Calculated properties

[r²SCAN+DMFT at 600 K with a fixed double counting, paramagnetic] orthorhombic MoCoB (Pnma, No. 62): paramagnetic DMFT band gap = 0.0 eV, DMFT mass enhancement 1/Z = 1.22, DMFT electronic specific heat coefficient per formula unit = 2.0 mJ/(mol K²), instantaneous local moment from dynamical mean-field theory = 1.722 μ_B, local magnetic moment at long times in dynamical mean-field theory = 0.07 μ_B